DFT results

NaGeAs (R3m)
functional: LDA
formation enthalpy: -0.29 eV atom⁻¹

NiPSe (Pmn21)
functional: HSE06
computed electronic band gap: 0.00 eV

CaSr3K2Rb2P4 (Fmm2)
functional: PBEsol
formation enthalpy: -0.73 eV atom⁻¹

Pt3Ba (R-3m), -3% [11-20] uniaxial strain
functional: BEEF-vdW
density of states N(E) averaged over approximately EF ± 0.2 eV: 0.610 states/eV per atom
average Fermi velocity: 5.202 10⁵ m/s
E_strained − E_unstrained: 13.01 meV/atom
uniaxial tensile stress (negative in compression): -5.528 GPa

CrHf2N3 (Immm), (001)-plane biaxial strain: -1.5%
functional: r2SCAN
volume per atom: 10.7 Å3/atom

BiCaAsO6 (P312)
functional: BEEF-vdW
frequency of the lowest Γ-point optical mode (negative values denote imaginary frequencies): 102.6 cm^-1

MgSr2Se3 (Immm)
functional: PET-MAD-S 1.6 (machine-learned potential)
volume per atom: 27.4 Å3/atom

CdPb5S6 (C2/m)
functional: PBEsol
bulk modulus B0: 61 GPa

GaInS3 (Cmc21), -1% [100] uniaxial strain
functional: HSE06+D3(BJ)
frequency of the lowest Γ-point optical mode (negative values denote imaginary frequencies): 44.33 cm^-1

Al4AsBi3 (Pmm2)
functional: rSCAN
remark: doubtful: it includes the strain energy of another functional's geometry
formation enthalpy: -0.15 eV atom⁻¹

YPtGe (P63mc)
functional: MACE-MPA-0 (machine-learned potential)
bulk modulus B0: 109 GPa

PtRuMoTi (Ama2)
functional: HSE06
formation enthalpy: -0.38 eV atom⁻¹